{"formula": "Mg2AgAlTe4", "sg": "I-42m", "case": "-0.5% biaxial strain in the (100) plane", "xc": "r2SCAN meta-GGA", "theoretical minimum direct band gap [eV]": 2.305}
{"formula": "Al3PO7", "sg": "R3m", "xc": "DD-r2SCANH", "theoretical minimum direct band gap [eV]": 9.583}
{"formula": "LaHBrI", "sg": "P-3m1", "case": "on the lattice of YHBrI", "xc": "HSE06+D3(BJ)", "theoretical minimum direct band gap [eV]": 3.876}
{"formula": "GaSH", "sg": "Amm2", "case": "in the GaSF lattice", "xc": "HSEsol", "theoretical minimum direct band gap [eV]": 3.972}
{"formula": "Mg2Cd4Se2S3Te", "sg": "Cm", "case": "+3.6% shear strain between [100] and [010]", "xc": "evGW@r2SCAN", "theoretical minimum direct band gap [eV]": 2.438}
{"formula": "C8H26Al2N4", "sg": "P-1", "case": "external pressure of 4.5 GPa", "xc": "SCAN+rVV10", "theoretical minimum direct band gap [eV]": 4.347}
{"formula": "Y4In3GaO12", "sg": "P-1", "xc": "HSE06 hybrid DFT", "theoretical minimum direct band gap [eV]": 4.406}
{"formula": "ZnAl2Te4", "sg": "P-42m", "xc": "HSE06 hybrid DFT", "theoretical minimum direct band gap [eV]": 2.354, "Voigt–Reuss–Hill shear modulus [GPa]": 22.31, "VRH-averaged elastic modulus E [GPa]": 55.60, "elastic stiffness constant C11 [GPa]": 56.75, "elastic stiffness constant C12 [GPa]": 32.13, "elastic stiffness constant C13 [GPa]": 24.42}
{"formula": "BeCdZn2TeSe3", "sg": "Pm", "xc": "r2SCAN50", "theoretical minimum direct band gap [eV]": 3.865}
{"formula": "Sr3Al2O6", "sg": "I4/mmm", "case": "+2.4% biaxial strain in the (100) plane", "xc": "revPBE0", "theoretical minimum direct band gap [eV]": 4.574, "experimental value": "unstrained Sr3Al2O6 (Pa-3): band gap = 6.3 eV"}
{"formula": "C4H5N3Se", "sg": "P-1", "case": "external pressure of 4.5 GPa", "xc": "HSE06+D3", "theoretical minimum direct band gap [eV]": 4.223}
{"formula": "ZrTiPt2Si2", "sg": "P-4m2", "xc": "rSCAN", "theoretical minimum direct band gap [eV]": 1.312}
{"formula": "C28H32CdO9", "sg": "C2", "case": "at 1.5 GPa", "xc": "DD-RSH-CAM+SOC", "theoretical minimum direct band gap [eV]": 5.205}
{"formula": "KCd2InS4", "sg": "I-42m", "xc": "HSE06 hybrid DFT", "theoretical minimum direct band gap [eV]": 2.322}
{"formula": "Zr3S5Se", "sg": "P3m1", "xc": "rev-vdW-DF2", "remark": "doubtful: the gap is so narrow that the bands may be crossed or inverted", "theoretical minimum direct band gap [eV]": 0.823}
{"formula": "InGeP", "sg": "P3m1", "case": "+0.75% isotropic strain within the (0001) plane", "xc": "HSE06 hybrid DFT", "theoretical minimum direct band gap [eV]": 0.654, "elastic strain energy [meV per atom]": 1.733, "average in-plane stress (tensile positive) [GPa]": 1.069}